Simulation summary

formula & space group & case & theory & remark & surface energy γ [J/m^2] \\
\hline
(10$\bar{1}$)-oriented BiGa(BO$_3$)$_2$ surface & C2, #5 & - & r²SCAN & - & 0.88 \\
La4SiO2 & Cmcm & (021) surface & r²SCAN & perhaps lowered by a distortion & 0.69 \\
(101)-oriented Ba$_6$Y$_2$Ga$_4$O$_{15}$ surface & P2/c, #13 & - & r²SCAN & perhaps lowered by a distortion & 0.92 \\
Hg3In2Se6 & R3 & (11-20) surface & r2SCAN+rVV10 & - & 0.36 \\
(100)-oriented In$_8$GeSi$_7$O$_{28}$ surface & Cm, #8 & - & r²SCAN & - & 1.18 \\
(001)-oriented TaMn$_2$B$_4$ surface & Immm, #71 & - & r²SCAN & - & 2.19 \\
($\bar{1}$11)-oriented In$_{28}$Ga$_3$AsO$_{48}$ surface & P$\bar{1}$, #2 & - & r²SCAN & - & 0.95 \\
(0001)-oriented PaZr$_2$ surface & P$\bar{6}$m2, #187 & - & r2SCAN+rVV10 & - & 1.97 \\
(011)-oriented Hg$_8$Zn$_3$RuTe$_{12}$ surface & P1, #1 & - & r2SCAN+rVV10 & - & 0.32 \\
(011)-oriented LiAuS surface & Fddd, #70 & - & r2SCAN+rVV10 & - & 0.61 \\
(01$\bar{1}$1)-oriented U$_2$C$_2$Se surface & P$\bar{3}$m1, #164 & - & r2SCAN+rVV10 & - & 1.27 \\
(11$\bar{2}$0)-oriented Fe$_3$Co$_2$ surface & R$\bar{3}$m, #166 & - & r²SCAN & - & 2.64 \\
(113)-oriented Sc$_5$Si$_4$ surface & P4$_1$2$_1$2, #92 & - & r²SCAN & - & 1.56 \\
(10$\bar{1}$2)-oriented ZrRu$_2$ surface & P6$_3$/mmc, #194 & - & r²SCAN & - & 2.52 \\
(131)-oriented FeGeSi$_{30}$ surface & P1, #1 & NSP calculation & r²SCAN & may be polar & 1.55 \\
(110)-oriented TbY$_2$Ni surface & Pnma, #62 & - & r²SCAN & - & 1.18 \\